Computed values

gas-phase ligand exchange Pt(acac)2 + Si2H6 → PtH(acac) + CH3C(O)CHC(CH3)OSiH2SiH3, acac: acetylacetonate | ωB97X-D3(BJ) | entropy change at 298 K and 1 bar from the separated reactants to the singlet activated complex of step 1 of 2: -146.9 J/(mol K) | vibrational zero-point term in H(TS) − H(separated reactants) for elementary step 1 of 2 along the singlet route: 0.4 kJ/mol
the gas-phase ligand exchange RhCl3 + BH3 → RhHCl2 + BH2Cl | ωB97X-D3(BJ) (remark: a ground state's spin is unsure) | transition-state entropy at 298 K and 1 bar (relative to the separated reactants, triplet path): -134.1 J/(mol K) | zero-point contribution to the transition-state enthalpy (relative to the separated reactants, triplet path): 9.1 kJ/mol
the gas-phase ligand exchange Cu(iPr-amd) + AlH(CH3)2 → CuH + Al(iPr-amd)(CH3)2, iPr-amd: N,N'-diisopropylacetamidinate | ωB97X-D3(BJ) | entropy change at 298 K and 1 bar from the separated reactants to the singlet activated complex of step 2 of 2: -212.4 J/(mol K) | vibrational zero-point term in H(TS) − H(separated reactants) for elementary step 2 of 2 along the singlet route: 10.5 kJ/mol
gas-phase ligand exchange between MoF5 and BH3 to form MoHF4 and BH2F | ωB97X-D3(BJ) | transition-state entropy at 298 K and 1 bar (relative to the separated reactants, doublet path, step 2 of 2): -124.6 J/(mol K) | zero-point contribution to the transition-state enthalpy (relative to the separated reactants, doublet path, step 2 of 2): 8.7 kJ/mol
gas-phase ligand exchange between Co(CH2CHCH2)(CO)3 and AlCl3 to form CoCl(CO)3 and Al(CH2CHCH2)Cl2 | ωB97X-D3(BJ) (ωB97X-V for some structures) | entropy change at 298 K and 1 bar from the separated reactants to the singlet activated complex of step 1 of 2: -178.5 J/(mol K) | vibrational zero-point term in H(TS) − H(separated reactants) for elementary step 1 of 2 along the singlet route: -0.2 kJ/mol
gas-phase ligand exchange Ru(C2H5)Cp(CO)2 + AlCl3 → Ru(C2H5)Cl(CO)2 + AlCpCl2 | ωB97X-D3(BJ) | entropy change at 298 K and 1 bar from the separated reactants to the singlet activated complex of step 1 of 2: -186.0 J/(mol K) | vibrational zero-point term in H(TS) − H(separated reactants) for elementary step 1 of 2 along the singlet route: 0.0 kJ/mol
gas-phase ligand exchange between TiI4 and TiCl4 to form TiClI3 and TiCl3I | ωB97X-D3(BJ) | entropy change at 298 K and 1 bar from the separated reactants to the singlet activated complex of step 2 of 2: -159.2 J/(mol K) | vibrational zero-point term in H(TS) − H(separated reactants) for elementary step 2 of 2 along the singlet route: 1.0 kJ/mol
gas-phase oxidative addition RhCp(CO) + CH4 → RhH(CH3)Cp(CO) | ωB97X-D3(BJ) | entropy change at 298 K and 1 bar from the separated reactants to the singlet activated complex of step 2 of 2: -140.8 J/(mol K) | vibrational zero-point term in H(TS) − H(separated reactants) for elementary step 2 of 2 along the singlet route: 1.9 kJ/mol
gas-phase ligand exchange between Rh(CH2CHCH2)3 and Al(CH3)2Cl to form Rh(CH2CHCH2)2Cl and Al(CH2CHCH2)(CH3)2 | ωB97X-D3(BJ) | entropy change at 298 K and 1 bar from the separated reactants to the singlet activated complex of step 1 of 2: -203.4 J/(mol K) | vibrational zero-point term in H(TS) − H(separated reactants) for elementary step 1 of 2 along the singlet route: 4.5 kJ/mol
gas-phase oxidative addition Ir(EtCp) + CH4 → IrH(EtCp)(CH3) | ωB97X-D3(BJ) | entropy change at 298 K and 1 bar from the separated reactants to the singlet activated complex of step 2 of 2: -155.1 J/(mol K) | vibrational zero-point term in H(TS) − H(separated reactants) for elementary step 2 of 2 along the singlet route: -0.6 kJ/mol
the gas-phase silylation Pt(CH3)2(cod) + SiH4 → Pt(SiH3)(CH3)(cod) + CH4, cod: 1,5-cyclooctadiene | ωB97X-D3(BJ) | entropy change at 298 K and 1 bar from the separated reactants to the singlet activated complex of step 1 of 2: -160.1 J/(mol K) | vibrational zero-point term in H(TS) − H(separated reactants) for elementary step 1 of 2 along the singlet route: 9.9 kJ/mol
gas-phase ligand exchange MoH2Cp2 + AlCl3 → MoH2CpCl + AlCpCl2 | ωB97X-D3(BJ) | entropy change at 298 K and 1 bar from the separated reactants to the singlet activated complex of step 2 of 2: -165.0 J/(mol K) | vibrational zero-point term in H(TS) − H(separated reactants) for elementary step 2 of 2 along the singlet route: -1.1 kJ/mol
gas-phase oxidative addition Ru(chd)(CO)2 + HCl → RuH(chd)Cl(CO)2, chd: 1,3-cyclohexadiene | ωB97X-D3(BJ) | entropy change at 298 K and 1 bar from the separated reactants to the singlet activated complex of step 2 of 2: -147.0 J/(mol K) | vibrational zero-point term in H(TS) − H(separated reactants) for elementary step 2 of 2 along the singlet route: 0.8 kJ/mol
gas-phase ligand exchange Ir(acac)(CO)2 + Si2H6 → IrH(CO)2 + CH3C(O)CHC(CH3)OSiH2SiH3, acac: acetylacetonate | ωB97X-D3(BJ) | entropy change at 298 K and 1 bar from the separated reactants to the singlet activated complex of step 2 of 2: -166.4 J/(mol K) | vibrational zero-point term in H(TS) − H(separated reactants) for elementary step 2 of 2 along the singlet route: 3.0 kJ/mol
gas-phase reaction MoO2Br2 + N2H4 → MoO2(NH2NH)Br + HBr | ωB97X-D3(BJ) | entropy change at 298 K and 1 bar from the separated reactants to the singlet activated complex of step 1 of 2: -182.2 J/(mol K) | vibrational zero-point term in H(TS) − H(separated reactants) for elementary step 1 of 2 along the singlet route: 2.4 kJ/mol
the gas-phase ligand exchange TiCl4 + Al(C2H5)3 → Ti(C2H5)Cl3 + Al(C2H5)2Cl | ωB97X-D3(BJ) | entropy change at 298 K and 1 bar from the separated reactants to the singlet activated complex of step 2 of 2: -181.2 J/(mol K) | vibrational zero-point term in H(TS) − H(separated reactants) for elementary step 2 of 2 along the singlet route: 5.5 kJ/mol
the gas-phase ligand exchange Mo(CH2CHCH2)Cp(CO)2 + AlCl3 → Mo(CH2CHCH2)Cl(CO)2 + AlCpCl2 | ωB97X-D3(BJ) | entropy change at 298 K and 1 bar from the separated reactants to the singlet activated complex of step 1 of 2: -185.7 J/(mol K) | vibrational zero-point term in H(TS) − H(separated reactants) for elementary step 1 of 2 along the singlet route: 0.9 kJ/mol
gas-phase silylation Rh(C2H4)2Cp + SiH4 → Rh(C2H4)2(SiH3) + CpH | ωB97X-D3(BJ) | entropy change at 298 K and 1 bar from the separated reactants to the singlet activated complex of step 2 of 2: -148.8 J/(mol K) | vibrational zero-point term in H(TS) − H(separated reactants) for elementary step 2 of 2 along the singlet route: -3.4 kJ/mol
gas-phase ligand exchange WH2Cp2 + AlH3 → WH3Cp + AlH2Cp | ωB97X-D3(BJ) | entropy change at 298 K and 1 bar from the separated reactants to the singlet activated complex of step 1 of 2: -150.7 J/(mol K) | vibrational zero-point term in H(TS) − H(separated reactants) for elementary step 1 of 2 along the singlet route: 7.8 kJ/mol
Ru(C6H6) + N2O → RuO(C6H6) + N2 (O transfer, gas phase) | ωB97X-D3(BJ) (ωB97X-V for some structures) | transition-state entropy at 298 K and 1 bar (relative to the separated reactants, triplet path, step 2 of 2): -136.8 J/(mol K) | zero-point contribution to the transition-state enthalpy (relative to the separated reactants, triplet path, step 2 of 2): -3.9 kJ/mol
the gas-phase ligand exchange Rh(acac)3 + BH3 → RhH(acac)2 + BH2OC(CH3)(CHC(CH3)(O)), acac: acetylacetonate | ωB97X-D3(BJ) | entropy change at 298 K and 1 bar from the separated reactants to the singlet activated complex of step 2 of 2: -132.3 J/(mol K) | vibrational zero-point term in H(TS) − H(separated reactants) for elementary step 2 of 2 along the singlet route: 10.2 kJ/mol
gas-phase reaction Si(OCH3)3(CH2CH2CH3) + Si(NH2)4 → Si(NH2)(OCH3)2(CH2CH2CH3) + Si(NH2)3(OCH3), second reactant: a molecular model of an amino group; surface modeled: silicon nitride | ωB97X-D3(BJ) | entropy change at 298 K and 1 bar from the separated reactants to the singlet activated complex of step 2 of 2: -203.0 J/(mol K) | vibrational zero-point term in H(TS) − H(separated reactants) for elementary step 2 of 2 along the singlet route: 8.5 kJ/mol
gas-phase ligand exchange between RhCl(CO)2 and SiH2Cl2 to form RhH(CO)2 and SiHCl3 | ωB97X-D3(BJ) | entropy change at 298 K and 1 bar from the separated reactants to the singlet activated complex of step 2 of 2: -181.8 J/(mol K) | vibrational zero-point term in H(TS) − H(separated reactants) for elementary step 2 of 2 along the singlet route: -0.8 kJ/mol
the gas-phase ligand exchange NbI5 + AlH(CH3)2 → NbHI4 + Al(CH3)2I | ωB97X-D3(BJ) | entropy change at 298 K and 1 bar from the separated reactants to the singlet activated complex of step 2 of 2: -194.6 J/(mol K) | vibrational zero-point term in H(TS) − H(separated reactants) for elementary step 2 of 2 along the singlet route: 10.8 kJ/mol